First-principles data

Task: estimate the PBE result for a neutral lead vacancy (V_{Pb}) in PbGe in F4̄3m (32-atom cell, Pb-rich).
Answer: E_f 0.61 eV

Task: estimate the MACE-MPA-0 (machine-learned potential) result for neutral antisite germanium on the silicon sublattice (Ge_{Si}) (site 4 of 5) in ordered Ge₀.₁Si₀.₉ in I4̄m2 (50-atom cell, Ge-rich).
Answer: E_f 0.05 eV

Q: What does r²SCAN give for a neutral gallium vacancy (V_{Ga}) (site 2 of 2) in ordered In₀.₅Ga₀.₅As in Amm2 (32-atom cell, from the pure elements)?
A: The E_f is 3.70 eV.

Q: What does WC give for a neutral Hg vacancy (next to 1 S and 3 Se) in Hg2SSe in P3m1 (36-atom cell, from the pure elements) (remark: doubtful: it includes the strain energy of another functional's geometry)?
A: The E_f is 2.75 eV.

Q: What does PBEsol give for a neutral C-on-S antisite in Zr2CS MAX phase in P63/mmc (32-atom cell, from the pure elements)?
A: The E_f is 3.86 eV.

Task: estimate the RPBE result for a neutral cadmium vacancy (V_{Cd}) (site 2 of 2) in CdZn₂Te₃ in Cm (36-atom cell, from the pure elements) (remark: doubtful: it includes the strain energy of another functional's geometry).
Answer: E_f 2.00 eV

Q: What does PBE give for a neutral nitrogen vacancy (V_{N}) (site 2 of 4) in HfTi₂N₃ in P2/m (24-atom cell, from the pure elements) (remark: doubtful)?
A: The E_f is 2.95 eV.

Q: What does PBEsol give for a neutral interstitial fluorine atom (Fᵢ) in ordered Ge₀.₅Si₀.₅O₂ in C2 (36-atom cell, from the pure elements)?
A: The E_f is 0.13 eV.

Q: What does PBE give for a neutral tantalum vacancy (V_{Ta}) in TaMoN in P4/nmm (24-atom cell, from the pure elements)?
A: The E_f is 2.37 eV.

Task: estimate the SevenNet-0 (machine-learned potential) result for a neutral aluminum vacancy (V_{Al}) in In₂AlP₃ in P3m1 (24-atom cell, from the pure elements).
Answer: E_f 3.44 eV

Task: estimate the r²SCAN result for a neutral carbon vacancy (V_{C}) (site 1 of 4) in ordered Ge₀.₅Si₄.₅C₂ in Cm (42-atom cell, from the pure elements).
Answer: E_f 1.69 eV

Task: estimate the PET-OMat-S (machine-learned potential) result for a neutral tellurium vacancy (V_{Te}) in Sn₃STe₂ in P3̄m1 (24-atom cell, from the pure elements).
Answer: E_f 1.64 eV

Task: estimate the PBE result for a neutral germanium vacancy (V_{Ge}) (site 1 of 3) in SnGe₃Se₂Te₂ in Pm (32-atom cell, from the pure elements).
Answer: E_f 0.67 eV

Q: What does PBEsol give for a neutral copper vacancy (V_{Cu}) in SrCu₂Ge₂ in I4/mmm (25-atom cell, from the pure elements)?
A: The E_f is 0.95 eV.

Task: estimate the SevenNet-l3i5 (machine-learned potential) result for neutral antisite indium on the aluminum sublattice (In_{Al}) in In₂GaAlO₆ in R3 (40-atom cell, from the pure elements).
Answer: E_f 4.03 eV

Q: What does SevenNet-0 (machine-learned potential) give for a neutral Cl vacancy (6-fold site) in Li6ZnCl8 in Fm-3m (30-atom cell, from the pure elements)?
A: The E_f is 2.54 eV.